Calculations on Be2AlVO6 (space group P-1) with r²SCAN yield a formation energy per atom of -2.81 eV/atom.